Computed values

| compound | space group | system | functional | remark | result | experiment |
|---|---|---|---|---|---|---|
| trigonal As24 K1 Sc28 Te8 | P-3m1 | - | r2SCAN+rVV10 | - | computed band-gap energy 0.00 eV | - |
| Hf3ZrTi5 | P-62m | - | r²SCAN | - | volumetric mass density 8.12 g/cm^3; E_hull (compound itself excluded from the hull) 20 meV/atom; atomisation energy per atom 5.36 eV atom⁻¹; density of states at the Fermi level 0.62 per eV per atom | - |
| tetragonal Hf2 Mg1 N4 Ti1 | P4/mmm | H interstitial | r²SCAN | - | binding energy of a single interstitial H atom -1.87 eV; relaxation volume of one H interstitial 4.1 Å3; difference in total cell magnetic moment (with minus without one interstitial H atom) 0.02 Bohr magnetons | - |
| trigonal Ir2 O6 Sr1 | P-31m | - | r²SCAN | - | modulus of rigidity (G) 41 GPa; Young modulus 109 GPa | - |
| Os2Ga5Si | C2/m | - | revTPSS | - | volumetric mass density 9.15 g/cm^3; density of states at the Fermi level 0.32 per eV per atom | - |
| trigonal Bi1 Cs1 Li2 | P-3m1 | - | r2SCAN+rVV10 | - | cell volume per atom 31.9 Å3/atom | - |
| hexagonal Mg1 N2 Ta1 | P6_3/mmc | - | r²SCAN | - | volumetric mass density 9.14 g/cm^3; atomisation energy per atom 5.95 eV atom⁻¹ | - |
| GaSnSbO6 | Cmmm | - | r²SCAN | - | volumetric mass density 6.69 g/cm^3; E_hull (compound itself excluded from the hull) 6 meV/atom; atomisation energy per atom 4.68 eV atom⁻¹ | - |
| monoclinic Ca3 Ge1 S2 Se2 | Cm | - | G0W0 with spin-orbit coupling | - | computed band-gap energy 1.92 eV | - |
| Zn5In4As4Te5 | Imm2 | - | r2SCAN with spin-orbit coupling | - | r2SCAN spin splitting at the valence band maximum 0.000 meV; linear spin-splitting coefficient at the valence band maximum (r2SCAN) 0.05 eV Å; Rashba contribution to the spin texture at the valence band edge (r2SCAN) 0.00 %; CB-edge spin splitting Δc from r2SCAN 0.000 meV; r²SCAN linear spin-splitting constant α_CBM 0.01 eV Å | - |
| Mg2C3 | C2/m | - | DD-RSH-CAM | - | computed band-gap energy 2.62 eV | - |
| rhombohedral Hf1 La1 N4 Sc2 | R-3m | - | a learned potential, on a structure that the potential relaxed and DFT didn't | - | volume after relaxation with a machine-learning interatomic potential instead of DFT 12.81 Å3/atom; MLIP formation energy (MLIP-relaxed structure, no DFT relaxation) -1.853 eV atom⁻¹; ML-potential decomposition energy (negative if stable, structure relaxed by the potential and not by DFT) 95 meV/atom | - |
| orthorhombic Ca3 O7 Sn2 | Amm2 | H interstitial | a hydrogen-like model (on r2SCAN's band mass) | a hydrogen-like estimate | min(ET − EV, EC − ET) for the deepest defect level in HSE06 0.04 eV; interstitial H donor level below the CBM (HSE06) 0.04 eV | - |
| rhombohedral Lu1 O4 U1 | R-3m | - | r²SCAN | - | cell volume per atom 12.5 Å3/atom | - |
| LiReN2 | P63/mmc | - | HSE06 | - | computed minimum direct band gap 2.92 eV; bandgap calculated with spin–orbit coupling (SOC) 0.78 eV | - |
| CaCeV2O8 | I-4m2 | - | HSE06 | - | formation energy per atom -2.92 eV atom⁻¹ | - |
| tetragonal In1 Li1 Te1 | P4/nmm | (103) face | r2SCAN+rVV10 | perhaps lowered by a distortion | surface energy 0.27 J/m2 | - |
| LiTlF4 | P63mc | - | r²SCAN | - | net magnetization 0.00 μB per atom | - |
| MoO3 | P21212 | - | r²SCAN | - | bulk modulus B0 44 GPa | - |
| monoclinic Ca2 Cd1 O3 | C2/m | - | HSE06 | - | computed band-gap energy 3.94 eV | - |
| α-PdSn2 | - | (116) face | r²SCAN | - | surface energy 0.64 J/m2 | - |
| LaScW2N6 | C2/c | (22-1) surface | r²SCAN | - | ionization potential 5.64 eV | - |
| Mn2CoGe | P4/nmm | - | r²SCAN | - | computed band-gap energy 0.00 eV | - |
| tetragonal C4 Pa1 Th3 | P4/mmm | - | r2SCAN+rVV10 | - | volumetric mass density 10.94 g/cm^3; E_hull (compound itself excluded from the hull) 14 meV/atom; atomisation energy per atom 7.55 eV atom⁻¹; density of states at the Fermi level 0.48 per eV per atom | - |
| tetragonal Na2 S12 Zn11 | P4_2/nmc | - | r2SCAN+rVV10 | - | modulus of rigidity (G) 34 GPa; Young modulus 89 GPa | - |
| tetragonal Ca1 Ga4 Mg1 Te8 | P-4 | - | r²SCAN | - | cell volume per atom 34.5 Å3/atom | - |
| orthorhombic strontium metasilicate | P2_12_12_1 | - | r2SCAN+rVV10 | - | volumetric mass density 3.89 g/cm^3; E_hull (compound itself excluded from the hull) 39 meV/atom; atomisation energy per atom 6.34 eV atom⁻¹ | SrSiO3 (hexagonal SrSiO3): density 3.65 g/cm³ (single crystal) |
| orthorhombic Cl2 O8 Pr2 Ti3 | Pbcn | - | r²SCAN | - | volumetric mass density 4.74 g/cm^3; E_hull (compound itself excluded from the hull) -10 meV/atom | - |
| monoclinic Cu1 P1 Se2 | P2_1/c | (100) face | r2SCAN+rVV10 | - | ionization potential 5.11 eV | - |
| trigonal Al1 Ge1 La1 Te1 | P-3m1 | - | r2SCAN+rVV10 | - | modulus of rigidity (G) 17 GPa; Young modulus 44 GPa | - |
| CsNbTeO6 | Ima2 | - | HSE06 | - | cell volume per atom 15.3 Å3/atom | - |
| trigonal O6 Sn1 Ti2 | P-31m | F interstitial | the study of a defect (r2SCAN, against HSE06's band edges) | - | energy of formation of the defect with the Fermi energy at the gap centre, in the growth limit that favours it 3.17 eV; interstitial incorporation energy of fluorine from its elemental phase, with the Fermi level at the centre of the band gap 0.48 eV | - |